Simulation summary

Crystal; Symmetry; Case; Theory; Remark; Isotropic ²⁹Si hyperfine coupling a [MHz]; Axial ²⁹Si hyperfine coupling b (A∥ = a + 2b) [MHz]
zinc-blende Si0.5Ge0.5; #216; complex of a silicon vacancy and a tin substitutional on germanium, an ordered alloy, charge -1, spin 1/2, about Cs symmetry, nucleus: Si with 3 Ge at 2.39 to 2.45 Å and 1 Sn at 2.73 Å, 4.29 Å from the atom with the most spin, mean of 2 alike; HSE; "sensitive to the k-mesh; the isotropic part lacks core polarization"; -75.1; -10.4